Simulation summary

Task: estimate the DFT (r2SCAN) result for the Al_Cu-N_i pair in Cu in Fm-3m (4.05 Å pair in a 108-site cell, 1 host atom common to both first shells, N–Cu coordination number 6).
Answer: nearest N–Cu separation 1.91 Å